At the r2SCAN+SOC level, MoSi2-type ZnTi2 shows a formation energy from the elements of -0.19 eV atom⁻¹.